Calculated properties

PET-MAD-S 1.6 (machine-learned potential) gives ZnCdSn2P2As2 (space group C2) (+3% uniaxial strain along [001]) an elastic strain energy of 3.658 meV per atom and a stress along the uniaxial loading direction (positive for tension) of 1.593 GPa. PET-OMat-S (machine-learned potential) gives Cd4MgSeTe4 (space group R3m, rhombohedral) a single-crystal elastic constant C44 of 10.92 GPa, a Poisson's ratio (Hill) of 0.341, a polycrystalline P-wave velocity of 3.228 km/s, a transverse sound velocity v_t of the polycrystalline aggregate of 1.586 km/s and a Debye temperature from elastic constants of 162.6 K. PBEsol predicts that TiNbAu (space group P4/nmm, tetragonal) (remark: without LO-TO splitting) has a maximum zone-center phonon frequency (no LO-TO splitting) of 252 cm-1. HSE06 gives Cs2LiInF6 (space group P-3m1, trigonal) (+0.75% shear strain between [11-20] and [0001]) a mean distance to the closest neighbouring atom of 2.293 angstrom, a shortest Cs–X distance (X in the first shell) of 3.172 angstrom and a maximum first-shell bond length around cesium of 3.232 angstrom. HSE06 predicts that InYO2 (space group R-3m, rhombohedral) has a V/N of 16.6 Å³ per atom. HISS gives AuRh (space group P-6m2) a density of states N(E) averaged over approximately E_F ± 0.2 eV of 0.306 states/eV per atom, a spin polarization P close to the Fermi level of -37.05 % and a maximum local spin moment of 1.507 μB. PET-MAD-S 1.6 (machine-learned potential) predicts that In3P2N (space group Imm2, orthorhombic) has a heat of formation of -0.21 eV atom⁻¹. PBEsol predicts that Ti6IrBi (space group Pm-3, cubic) (+1% biaxial strain in the (001) plane) (remark: without LO-TO splitting) has a maximum zone-center phonon frequency (no LO-TO splitting) of 307 cm-1. evGW0@r²SCAN predicts that B4N3P (space group Cm) (-1.5% biaxial strain in the (001) plane, other dimensions held) has a computed energy gap of 1.78 eV. HSE06 gives Cs2ZnI3Cl (space group Immm, orthorhombic) a computed energy gap of 2.70 eV. HSE06 predicts that IrCoZnGa (space group F-43m, cubic) has a computed energy gap of 0.00 eV. WC gives GaAl5P5As (space group Cm, monoclinic) (-2% biaxial strain in the (001) plane) a computed lowest direct bandgap of 1.450 eV. HISS gives TiSn3S3Se5 (space group P3m1, trigonal) a computed energy gap of 1.23 eV. PBEsol predicts that AlIn3N2PAs (space group P1, triclinic) (-2% uniaxial strain along [001]) has a V/N of 18.7 Å³ per atom. PBEsol predicts that KInO2 (space group P6_3/mmc, hexagonal) has a B_0 of 96 GPa. PBEsol gives Tl3PS3 (space group R3m) an electron effective mass m* of 0.39 m_0.